Computed values

crystal & space group & case & functional & surface formation energy [J/m2] \\
\hline
CdZnIn4Sn2As8 & P-42m & (110) surface & r2SCAN+rVV10 & 0.7 \\